{"formula": "OH-terminated SiO2(101) (α-cristobalite, single silanols, 4.9 OH nm⁻²)", "case": "etch step (*O)3SiCl + H2O(g) → (*O)2SiCl(OH) + *OH (H2O breaking the Si-O back bond), in-plane cell area of 1.63 nm²", "xc": "transition-state theory on rev-vdW-DF2//r²SCAN+rVV10", "remark": "r2SCAN+rVV10 missed its lab check on barriers; a higher saddle may lie on the way", "decadic logarithm of the barrier-crossing frequency per vacant site in s⁻¹ from the gas at 1 Torr and 25 °C": -14.7, "decadic logarithm of the barrier-crossing frequency per vacant site in s⁻¹ from the gas at 1 Torr and 250 °C": -7.5, "decadic logarithm of the barrier-crossing frequency per vacant site in s⁻¹ from the gas at 1 Torr and 600 °C": -3.6, "log₁₀ of the surface reaction rate constant k (s⁻¹) from the adsorbed state at 25 °C": -13.7, "log₁₀ of the surface reaction rate constant k (s⁻¹) from the adsorbed state at 250 °C": -2.7, "log₁₀ of the surface reaction rate constant k (s⁻¹) from the adsorbed state at 600 °C": 3.1}
{"formula": "Mo(110) slab with a p(2×1) array of O adatoms in threefold-coordinated hollows (½ monolayer)", "case": "C atom (bonded to 3 H and O; C-O 1.45 Å; one of 2 alike) of intact adsorbed Hf(OMe)4, surface coverage 0.89 nm⁻²", "xc": "r²SCAN ΔSCF on r²SCAN+rVV10 geometries", "remark": "not checked against measurements", "core-level C 1s binding-energy shift (relative to C bonded to 3 H and O in gaseous Hf(OMe)4, after adding the adsorbate-free surface's work function) [eV]": -1.06, "initial-state part of the C 1s shift (relative to C bonded to 3 H and O in gaseous Hf(OMe)4, after adding the adsorbate-free surface's work function) [eV]": 1.27, "final-state (screening) part of the C 1s shift (relative to C bonded to 3 H and O in gaseous Hf(OMe)4, after adding the adsorbate-free surface's work function) [eV]": -2.33}
{"formula": "the gas-phase dissociative ionization e⁻ + Zn(NiPr2) → Zn⁺ + NiPr2 + 2 e⁻", "xc": "r²SCAN-D4//ωB97X-D3(BJ)", "remark": "not checked against measurements", "thermochemical threshold Eth(0 K) [eV]": 9.98}
{"formula": "non-crystalline HfO2 with 6.7 surface OH groups per square nanometer", "case": "MoCl5 adsorbed on a full inhibitor layer of aniline (bound by aniline + OH* → C6H6N* + H2O; 4.2 per nm²), A = 1.19 nm², P = 10 Pa", "xc": "transition-state theory on HSE06-D3(BJ)//r²SCAN+rVV10", "remark": "not checked against measurements; one patch of a glass that a learned potential made; the adsorbed precursor is ionized, so this holds only at about one per cell; with estimated vibrations", "log10 of the fractional coverage of physisorbed or chemisorbed intact molecules in equilibrium with the gas at 400 °C, not counting reactions": -6.1}
{"formula": "amorphous InGaZnO4 of low density (4.75 g/cm³)", "case": "O atom (neighbours Ga at 1.83 Å (which has 4 O), Zn at 2.00 Å (4 O), In at 2.06 Å (5 O)), defect-free, quenched sample 7", "xc": "HSE06 ΔSCF on r²SCAN geometries", "remark": "not checked against measurements; a learned potential made the glass", "core-electron binding energy shift ΔCEBE of O 1s from the O mean in the defect-free film [eV]": 0.16}
{"formula": "antipolar orthorhombic Pbca HfO2 with 1.56% uncompensated O vacancies on the O sites", "case": "clamping: polar-phase (111) plane at 0% biaxial strain, orientation: lowest in energy for this phase, cell: Hf32O63", "xc": "HSE06 on r²SCAN+rVV10 geometries", "remark": "not checked against measurements", "energy relative to the polar orthorhombic Pca2_1 film [meV per formula unit]": -14.5}
{"formula": "yttrium–scandium co-doped tetragonal ZrO2 (P42/nmc), on 6.25% and 6.25% of cation sites respectively, with 3.12% of O sites vacant as compensation", "case": "fully relaxed Zr28Y2Sc2O62 supercell, one special quasi-random structure", "xc": "HSE", "remark": "not checked against measurements; the tetragonal cell is distorted, and is tetragonal only on average", "shortest pseudocubic lattice parameter [Å]": 5.105, "intermediate-length cell edge in the pseudocubic setting [Å]": 5.121, "length of the longest pseudocubic cell edge [Å]": 5.126}
{"formula": "cubic carbon", "sg": "Fd-3m", "case": "tensile axis ∥ [110], all other σij = 0", "xc": "RPBE", "remark": "the same calculation in r2SCAN missed its lab check; in r2SCAN an instability sets in before the peak", "ideal tensile strength σ_ideal at the first Cauchy stress maximum [GPa]": 110.7}
{"formula": "trisilicon tetranitride", "case": "N knock-on, β-phase Si3N4, primary knock-on atom off the C3 axes, 3-fold coordinated by Si, 182-atom simulation cell at 0 K, launched roughly 3° off [10-10], 74° from head-on with a bonded neighbour, aimed to miss the N atom 4.2 Å ahead by 0.2 Å", "xc": "r²SCAN molecular dynamics", "maximum displacement of the primary knock-on atom after a recoil of 11.9 eV [Å]": 1.55, "maximum displacement of the primary knock-on atom after a recoil of 14.3 eV [Å]": 1.77, "maximum displacement of the primary knock-on atom after a recoil of 17.2 eV [Å]": 2.35, "maximum displacement of the primary knock-on atom after a recoil of 18.8 eV [Å]": 2.53, "maximum displacement of the primary knock-on atom after a recoil of 20.6 eV [Å]": 4.46}
{"formula": "protolytic cleavage of a ligand from TiF4 by (CH3)3CNH2 yielding Ti((CH3)3CNH)F3 and HF in the gas phase", "xc": "ωB97M-V//ωB97X-D3(BJ)", "remark": "this method missed its lab check on activation energies; the saddle lies below the separated products", "Δ‡H at 298 K (singlet PES, referenced to separated reactants) [kJ mol⁻¹]": 61.5}
{"formula": "perovskite phase of SrTiO3", "case": "film orientation: (110), biaxial strain: +0.5%, SG: P1", "xc": "r²SCAN+rVV10", "remark": "not checked against measurements; its symmetry isn't settled", "effective CN of Ti atoms": 5.9, "maximum atomic displacement of Ti relative to its ideal position [Å]": 0.08, "maximum atomic displacement of O relative to its ideal position [Å]": 0.12}
{"formula": "an adlayer of Cp on Hf/N-terminated HfN(100)", "case": "1.54 nm² cell", "xc": "RPBE//rev-vdW-DF2", "remark": "not checked against measurements", "average formation energy per adsorbate at a coverage of 0.6 nm⁻², relative to gas-phase CH4 and H2 [eV]": 5.53, "average formation energy per adsorbate at a coverage of 1.3 nm⁻², relative to gas-phase CH4 and H2 [eV]": 5.53, "average formation energy per adsorbate at a coverage of 1.9 nm⁻², relative to gas-phase CH4 and H2 [eV]": 5.53, "average formation energy per adsorbate at a coverage of 2.6 nm⁻², relative to gas-phase CH4 and H2 [eV]": 5.60}
{"formula": "aqueous cleavage of the Si-O bond of Si(CH(CH3)2)(OH)2-OSiH3 (a cluster model of a low-k film or a silane's monolayer) by HF", "case": "microsolvated by 3 extra waters, 1 mol/L etchant, associative route", "xc": "ωB97M-V/SMD//B3LYP-D4", "remark": "this method missed its lab check", "Gibbs energy change ΔG for forming the prereaction complex from the separated reactants at 25 °C [kJ mol⁻¹]": 20.8, "ΔG at 25 °C from the separated reactants to the first transition state (Si–F bond formation with hydrogen transfer) [kJ mol⁻¹]": 65.5, "relative free energy ΔG of the adduct IM1 at 25 °C (separated reactants taken as zero) [kJ mol⁻¹]": 62.7, "free energy of intermediate 2 (an adduct) with respect to the isolated reactants at 25 °C [kJ mol⁻¹]": 47.0, "relative Gibbs energy of TS3 (Si-O scission, 25 °C, separated reactants = 0) [kJ mol⁻¹]": 47.8, "Gibbs free energy of the product complex relative to the separated reactants at 25 °C [kJ mol⁻¹]": 12.3}
{"formula": "gas-phase dissociative ionization e⁻ + Se(vinyl)Cl → SeCl + C2H3⁺ + 2 e⁻", "xc": "ωB97M-V//ωB97X-D3(BJ)", "remark": "not checked against measurements", "thermochemical threshold Eth(0 K) [eV]": 11.46}
{"formula": "gaseous NbO(OMe)3", "case": "name: trimethoxooxoniobium", "xc": "r²SCAN-D4//ωB97X-D3(BJ)", "remark": "not checked against measurements", "IP_vert [eV]": 9.32, "adiabatic IP [eV]": 9.26, "adiabatic electron affinity (AEA) [eV]": 0.05, "vertical detachment energy (VDE) of the anion [eV]": 1.01}
{"formula": "amorphous In-Ga-Zn-O (In:Ga:Zn = 1:1:2)", "case": "Zn atom (bonded to 4 O at 1.92 to 2.15 Å), quenched structure 6, no defects", "xc": "r²SCAN", "remark": "such values missed their lab check; a learned potential made the glass", "zinc-67 quadrupolar coupling C_Q [MHz]": -22.8, "asymmetry parameter of the nuclear quadrupole interaction": 0.43}